Computed values

- restructured hydroxylated hexagonal La2O3(0001) carrying OH, following ligand exchange of 2.5 OH nm⁻² for Br, 1.20 nm² cell: r2SCAN+rVV10 (remark: a rebuilt layer, which a real surface needn't reach; from a provisional projection) initial-state average ICOHP of the back bonds to O left unbroken, for surface La that gains 1 added Br neighbours -3.09 eV, mean ICOHP of remaining lanthanum–oxygen back bonds after the modification at surface La attached to 1 added Br -3.10 eV
- corundum (Al2O3), H interstitial (H_i), in the lowest form on its migration path: r2SCAN (remark: not checked against measurements) defect relaxation volume in charge state +1 at E_F = E_VBM 3.2 Å3, relaxation volume at charge +1, Fermi level at the bottom of the conduction band 11.2 Å3
- model Ru native oxide: disordered RuO2 overlayer on Ru(0001), 3.8 OH per nm², reaction Hf(NMe2)4 → C8H23HfN4* + H* (by C-H scission; Hf(NMe2)4 = tetrakis(dimethylamido)hafnium) at a full inhibitor layer of acetic acid (bound by AcOH + OH* → C2H3O2* + H2O; 3.8 per nm²), 1.57 nm² cell, gas at 10 Pa: transition-state theory on rev-vdW-DF2//r2SCAN+rVV10 (remark: not checked against measurements; a product has no bond to the surface, and might desorb; its electronic state is in doubt; one patch of a glass that a learned potential made; the product can fall back, so it assumes a further step that takes 1 s; with estimated vibrations) log10 of the net rate per site in s⁻¹ at 150 °C, for this reaction in the absence of competing ones -12.6, log10 of the net rate per site in s⁻¹ at 250 °C, for this reaction in the absence of competing ones -13.7, log10 of the net rate per site in s⁻¹ at 350 °C, for this reaction in the absence of competing ones -14.5
- wurtzite CdSe (space group P63mc), interstitial Cr: HSE06 (remark: a lower state may be missing; a further charge may be stable; this method missed its lab check) most positive stable charge state 2 e, lowest charge state that is stable 0.00 e
- HfZrO4 (space group Pc), Mg on Hf's site next to a vacancy of O, polar orthorhombic phase, Hf and Zr in alternate (001) planes, charge 0, on the O site with 2 Hf at 2.04 to 2.13 Å and 1 Zr at 2.17 Å, atom: Hf with 6 O at 2.00 to 2.23 Å, 2.4 Å from the defect: r2SCAN ΔSCF (remark: such values missed their lab check, which had only other elements; the frozen core may make Hf's shifts 10 to 20% too large) binding-energy shift of the Hf 4f photoemission peak from its position in the defect-free material 0.01 eV, initial-state term of ΔE_B(Hf 4f) (defective minus perfect crystal) -0.01 eV, final-state contribution to the Hf 4f core-level shift relative to the perfect crystal 0.02 eV
- ligand substitution in water (C6H4O2²⁻ + [Ga(H2O)6]³⁺ ⇌ [Ga(C6H4O2)(H2O)4]⁺ + 2 H2O), ligand, in any protonation state: catecholate: r2SCAN-D4/SMD//B3LYP-D4 with no outer waters (remark: the same calculation in ωB97M-V/SMD missed its lab check; the method's mean absolute error on like measurements is 8.8 log units) log stability constant (log₁₀ K) at 25 °C 42.5
- zinc-blende GaSb (space group F-43m), Er on Ga's site, with the pure elements as reservoirs: HSE06 (remark: an unsure finite-size correction; the guest's 4f shell is frozen; not checked against measurements) formation energy (E_F = E_g/2) 0.18 eV, equilibrium charge state for a mid-gap Fermi level 0.00 e, defect formation energy of the 0 charge state for E_F at the valence band edge 0.18 eV
- amorphous porous organosilicate (SiCOH) with a 2:3 molar ratio of methyl groups to silicon (Si27C18O45H54 structural model), reaction Si-O + H2 → Si-H + H-O of one molecule with one Si-O bond, at one 1.63 Å bond picked as typical, with the attacked Si bonded to 3 O and 1 C, and the leaving O to 2 Si at an angle of 133° to the bond: PBE0-D3(BJ) on r2SCAN+rVV10 geometries (remark: the glass is a bond-switching model) calculated electronic gap of the cell at k = 0 before the gas molecule enters 7.82 eV, calculated Γ–Γ gap of the periodic cell at the reactant-complex geometry 7.85 eV, calculated E_g(Γ) at the transition state 6.78 eV, calculated HOMO–LUMO gap of the product cell at Γ 7.37 eV
- a-Ga2O3, O vacancy (charge +2): r2SCAN (remark: not checked against measurements; a learned potential made the glass; without the cell's charged background, about 0.2 eV higher per unit of positive charge; with the core hole its sign may differ; some sites aren't minima in HSE06; some sites include a lasting rearrangement of the glass) initial-state O 1s core-electron binding energy shift (ΔCEBE) from the same atoms in the defect-free host, averaged over O within 4 Å of the defect, mean of 16 sites sampled 0.22 eV, initial-state O 1s core-electron binding energy shift (ΔCEBE) from the same atoms in the defect-free host, averaged over O within 4 Å of the defect, minimum of 16 sites sampled 0.00 eV, initial-state chemical shift of the O 1s binding energy (average for neighbouring O atoms up to 4 Å from the defect, relative to their own defect-free values, upper end of the range over 16 sites) 0.46 eV
- H-terminated Si(001)-(2×1), reaction SiHCl3(g) + H* → SiHCl2* + HCl(g) (exchange with a surface group; the two bonds swap partners) at a surface Si atom, 2.36 nm² cell: transition-state theory on ωB97M-V//r2SCAN+rVV10 with a CCSD(T) cluster correction (remark: not checked against measurements) log10 of the surface reaction rate constant in s⁻¹, starting from the adsorbed state, at 800 °C 2.8, log10 of the surface reaction rate constant in s⁻¹, starting from the adsorbed state, at 1000 °C 4.4
- reaction Mo((CH3)3CN)* + O* → Mo(CH3C(CH2)(CH3)N)* + OH* on Mo(321): harmonic transition-state theory on r2SCAN+rVV10//rev-vdW-DF2 (remark: the same calculation in rev-vdW-DF2 missed its lab check on barriers) log10 of the forward reaction rate per site in s⁻¹ at unit coverages and 200 °C -4.6, log10 of the forward reaction rate per site in s⁻¹ at unit coverages and 300 °C -1.7, log10 of the forward reaction rate per site in s⁻¹ at unit coverages and 400 °C 0.4, log₁₀(k_−1/s⁻¹), reverse step, per site with θ = 1 for each reacting adsorbate, T = 300 °C 1.1
- dissociation of adsorbed OH into adsorbed H and O on Ru(10-11): optB88-vdW//rev-vdW-DF2 (remark: the same calculation in rev-vdW-DF2 missed its lab check) reaction barrier measured from the adsorbed reactant 0.77 eV
- LuNiAl4 (space group Cmcm), r2SCAN structure, axes a < c < b: PBEsol ⟨v_F⟩ 6.31 ×10⁵ m/s
- gas-phase reaction Nb(NEtMe)5 + H2O → Nb(NEtMe)4(OH) + HNEtMe: transition-state theory on ωB97M-V//PBE0-D3(BJ) (remark: not checked against measurements; the reactants first form a complex; the barrier from the reactants' complex may be much higher) lg(k′/s⁻¹) at 200 °C and 100 Pa coreactant partial pressure, pseudo-first-order 1.7, lg(k′/s⁻¹) at 300 °C and 100 Pa coreactant partial pressure, pseudo-first-order 1.7, lg(k′/s⁻¹) at 400 °C and 100 Pa coreactant partial pressure, pseudo-first-order 1.8
- *MoI4 + *SiI3 → *MoI3 + *SiI4 on Si-terminated tetragonal-phase MoSi2(112): harmonic transition-state theory on r2SCAN+rVV10//rev-vdW-DF2 (remark: the same calculation in rev-vdW-DF2 missed its lab check on barriers; close to its periodic image, so may depend on the cell's size; only an estimate, as no saddle converged) log10 of the forward reaction rate per site in s⁻¹ at unit coverages and 200 °C 2.3, log10 of the forward reaction rate per site in s⁻¹ at unit coverages and 300 °C 4.2, log10 of the forward reaction rate per site in s⁻¹ at unit coverages and 400 °C 5.5
- gas-phase reaction ZnMe(NCO) → ZnMe + NCO: a collision-limit estimate on CCSD(T)//PBE0-D3(BJ) (remark: not checked against measurements) log10 of the upper limit to the high-pressure-limit rate constant (s⁻¹) at 200 °C -33.1, log10 of the upper limit to the high-pressure-limit rate constant (s⁻¹) at 300 °C -24.2, log10 of the upper limit to the high-pressure-limit rate constant (s⁻¹) at 400 °C -18.0